PtCo2La6 (space group P-31m) by r2SCAN → density of states within about 0.2 eV of the Fermi level 0.887 states/eV per atom, shear modulus (Hill average) 6.94 GPa, Young's modulus (Hill average) 18.91 GPa, elastic constant C11 47.57 GPa, elastic constant C12 22.62 GPa, elastic constant C13 11.41 GPa
Pt6MnCr (space group P4/mmm), under biaxial strain of +1% in the (110) plane by r2SCAN → density of states within about 0.2 eV of the Fermi level 1.101 states/eV per atom, spin polarisation near the Fermi level 41.65 %, largest spin moment on one atom 4.093 μB, mean in-plane stress, positive in tension 3.654 GPa